Computed values

We ran r2SCAN meta-GGA on a Cl interstitial defect neighboring substitutional C in Si (charge -1, Cs but nearly C3v symmetry, atom: the defect's Cl, with 1 Si and 1 C as neighbours) and found that its bond angle θ(Si-Cl-C) is 177 °.